First-principles data

formula, space group, case, functional, remark, result, experimental value
AlInN2, P-4m2, +2% uniaxial strain along [100], SOGGA11, -, volume 13 Å³/atom, -
TaO, R-3m, on the lattice of VO, rev-vdW-DF2, -, lowest optical phonon at the zone centre (negative if imaginary) 427.7 cm⁻¹, -
BaPtCuGe2, I-4m2, -, DFT-PBEsol, without LO-TO splitting, highest zone-center phonon 209 cm-1, -
Ba2SnOS3, Immm, -, r²SCAN+D3(BJ), without LO-TO splitting, highest zone-center phonon 505 cm-1, -
hcp Pd, P6_3/mmc, -, DFT-r2SCAN, doubtful, Drude plasma energy (in the basal plane) 6.869 eV, "Pd (Fm-3m): plasma energy = 5.67 eV (from infrared Drude fit, optical)"
Sn6STe5, P-3m1, -4.5% biaxial strain in the (10-10) plane, DFT-r2SCAN, -, lowest optical phonon at the zone centre (negative if imaginary) -66.28 cm⁻¹, -
AlHBr, Immm, on the lattice of TlHBr, HISS, -, calculated smallest direct gap 2.696 eV, -
In5GaP5As, P3m1, -, PET-OMat-S (machine-learned potential), -, formation energy -0.2 eV/atom, -
Ti2Mo2S5Te3, P3m1, -, optB86b-vdW, -, density of states within about 0.4 eV of the Fermi level 0.477 states/eV per atom, -
HfNbRuZn, I4/mmm, -, PBEsol+DMFT, -, largest lasting moment of a d shell in the paramagnet 0.187 μB; largest instantaneous moment of a d shell 1.777 μB; mass enhancement of the quasiparticles 1.143, -
In2AlP2As, I-4m2, "+1.6% biaxial strain in the (001) plane, other dimensions held", DFT-r2SCAN, -, mean distance to the nearest neighbour 2.518 Å; shortest distance from In to its first shell of neighbours 2.582 Å; longest distance from In to its first shell of neighbours 2.630 Å, -
In2GaAsSb2, I-4m2, -, DFT (LDA), -, formation energy -0.1 eV/atom, -
TiRu2, Fd-3m, -, MS1, -, density of states within about 0.2 eV of the Fermi level 1.159 states/eV per atom, -
Ta9Sn2Pb, C2/m, -, HSE03+SOC, -, density of states within about 0.4 eV of the Fermi level 0.621 states/eV per atom, -
8H-SiC, -, -3% uniaxial strain along [1-100], r²SCAN0, -, calculated smallest direct gap 4.740 eV, "unstrained SiC (3C, F-43m): smallest direct gap = 6.0 eV (298 K)"
Cs2SnI3Br, I4mm, -, DFT-r2SCAN, -, formation energy -1.4 eV/atom, -